PdPt3 (P63/mmc), (0001) facet, 9.3 Å thick layer
functional: v2-sregTM
remark: doubtful
DOS within ~0.2 eV of EF: 1.774 states/eV per atom

CaSr2P4 (Fdd2)
functional: r²SCAN
conduction-band effective mass: 0.45 m_0

wurtzite-kesterite copper zinc silicon sulfide, point defect Ge_Si, 1 out of 4
functional: GGA-PBEsol
substitution energy E_sub: 0.89 eV

scandium tantalate (ScTaO4) (P21), (001) facet, 10.3 Å thick layer
functional: MACE-MPA-0 (machine-learned potential)
surface energy: 1.55 J/m^2

MoW3N4 (Pmn21), (110) facet, 8.1 Å thick layer
functional: r²SCAN
workfunction: 3.83 eV

Mo3Zn2O8 (P63mc), vanadium replacing zinc (4-fold site), 1 out of 4
functional: GGA-PBEsol
remark: doubtful: the moment doesn't fit the electron count, so bands are partly filled on this k-mesh
DOS within ~0.4 eV of EF: 0.251 states/eV per atom
spin polarisation near the Fermi level: 30.36 %
M_tot per cell: 1.48 μB
highest spin magnetic moment among all atomic sites: 1.317 μB

AlScGaIn3P6 (C2)
functional: r²SCAN
conduction-band effective mass: 0.41 m_0

Al2RhIrFe2Hf2 (P-4m2)
functional: r²SCAN
unit-cell edge length a: 4.337 Å
unit-cell parameter c: 6.135 Å
volumetric mass density: 11.77 g/cc
mean nearest-neighbour (NN) spacing: 2.650 Å
mean Al–neighbor distance (8 nearest neighbors): 2.656 Å

Y3C2 (P-3m1), (11-20) facet, 7.2 Å thick layer
functional: SG4
EA: 2.18 eV

Ga7P6As (Cm), Ge substituting for P (site 4 of 6), 1 in 12
functional: r²SCAN
unit-cell edge length a: 12.91 Å
b-axis lattice constant: 3.860 Å
unit-cell parameter c: 11.74 Å
mean dopant–neighbour distance over the 4 closest atoms: 2.420 Å
atomic volume change ΔΩ/Ω0: 0.949 %

NiCo4Nb (F-43m), point defect Ta_Nb, 1 out of 4
functional: HSE
remark: doubtful: it includes the strain energy of another functional's geometry
substitution energy E_sub: -0.19 eV

Pd2Mo (Cmcm), (100) facet, 8.2 Å thick layer
functional: HSE
workfunction: 4.97 eV